{"formula": "an extra Zn atom in amorphous Mo2C", "case": "relaxed from the largest voids, mean over sites", "xc": "r²SCAN", "remark": "a learned potential made the glass", "Bader charge of Zn at rest [e]": 0.04, "Bader volume of Zn at rest [Å³]": 11.1, "magnetic moment of Zn at its equilibrium site [μ_B]": 0, "first-neighbour distance of the Zn atom at its local energy minimum [angstrom]": 2.08}
{"formula": "fluorinated wurtzite ZnO(101̄0) slab, 11.9 F per nm²", "case": "surface Zn atom (bonded to 3 O and 2 F; 1.4 Å below the adsorbate-free surface's top heavy atom) beside intact adsorbed iPrOH, adsorbed at a surface density of 0.75 × 10¹⁴ per cm²", "xc": "r2SCAN on r2SCAN+rVV10 geometries", "remark": "the surface is metastable, as it has a lower form; a bond of the surface opens", "ground-state q_Bader(Zn) [e]": 1.40, "Bader atomic charge q(Zn) in the core-hole final state, hole charge counted [e]": 1.99}